Calculated properties

compound	symmetry	system	functional	remark	result	measured
Mg3BN3	P4/mmm	Co substituting for B, 1 in 8	DFT-PBEsol	doubtful	energy of substitution 3.1 eV	-
Ti3NbCo4Si4	Pm	-	DFT-r2SCAN	-	average distance between Nb and its 10 nearest neighbours 2.703 Å; average distance between Ti and its 10 nearest neighbours 2.687 Å	-
Y3AlInN5	Imm2	-	DFT-HSE06	-	calculated bandgap 2.0 eV	-
HfPd2Ag	P4/mmm	-	DFT-HSE06	-	density of states N(E) averaged over approximately E_F ± 0.2 eV 0.253 states/eV per atom; Fermi velocity averaged over the Fermi surface 8.381 10⁵ m/s	-
Y3ZnAl2	P4/mmm	neutral point defect O_i, 24-atom host supercell, chemical potentials taken from the elemental phases	DFT (LDA)	doubtful: it includes the strain energy of another functional's geometry	energy of formation -5.6 eV	-
Y2Pd2In	P4/mbm	Ni substituting for Pd, 1 in 12	DFT-HSE06	-	density of states N(E) averaged over approximately E_F ± 0.4 eV 0.435 states/eV per atom	-
chalcopyrite ZnGeAs2	I-42d	-	r2SCANh	-	calculated bandgap 1.1 eV	band gap = 1.15 eV (chalcopyrite, 300 K)
NiWO4	P21/c	(001) surface, 10.0 Å film	DFT-r2SCAN	-	surface energy σ 1.0 J/m2	-